First-principles data

AlTh2TaO8 (No. 3) was studied in HSE, where its computed least direct gap equals 5.60 eV.